With optB88-vdW, we obtain for orthorhombic Cs2MgGe3Se8 (P212121) a calculated bandgap of 1.2 eV. When Cs2MgGe3Se8 (P212121) is measured, the band gap is 2.04 eV (orthorhombic).

Calculations on triclinic TlInP2Se6 (P-1) with vdW-DF-cx yield an a of 6.448 Å, a lattice constant b of 7.461 Å, a cell length c of 12.138 Å, a unit cell angle ∠(b, c) of 100.14 °, a β of 93.70 ° and a lattice angle γ of 114.28 °.